* hexagonal La2O3, Va_O-Va_O, charge -2, spin 1, on the O site with 6 La at a mean 2.73 Å and the O site with 4 La at a mean 2.39 Å, about Cs symmetry, nucleus: La with 6 O at 2.35 to 2.77 Å, 3.74 Å from the atom with the most spin: DD-PBE0 on HSE06 geometries (remark: hardly checked against measurements for such a metal; the orbital term is left out, and may be large; the isotropic part lacks core polarization) isotropic hyperfine constant a_iso of ¹³⁹La 58.0 MHz, b(¹³⁹La) (A∥ = a_iso + 2b) 7.78 MHz
* clean RuAl(110) slab, surface Ru atom (bonded to 2 H, 6 Al and 4 Ru; 0.1 Å above the adsorbate-free surface's top heavy atom) beside reacted CoCp2 (split into C10H8Co (on Ru) and 2 × H (on Ru)), coverage 1.00 × 10¹⁴ cm⁻²: r²SCAN ΔSCF on r²SCAN+rVV10 geometries (remark: its lab check passed, but had no case like this; its calibration, in a metal, may not carry over; other products may be lower) Ru 3d5/2 binding energy (referenced to the Fermi level, calibrated to one measured line) 278.85 eV
* B2H6/Si0.5Ge0.5(100) with OH bonded to the dimer Si and H bonded to the dimer Ge, alternating from side to side along the row, 0.82 intact molecules per nm²: HSE06-D3//r²SCAN+rVV10 (remark: not checked against measurements; one random arrangement of the alloy) ΔE_ads (negative means binding) -0.32 eV
* Ni2Si [Pnma], (101) surface, outer planes as cut: Ni/Ni/Ni/Si at depths of 0.0/0.3/0.4/0.7 Å, axes: 5.0 × 3.7 × 7.0 Å: rev-vdW-DF2 (remark: not checked against measurements) surface energy γ (at mid-range chemical potentials) 2.74 J/m2, surface energy γ (Si-poor limit) 2.53 J/m2, surface energy γ (Si-rich limit) 2.95 J/m2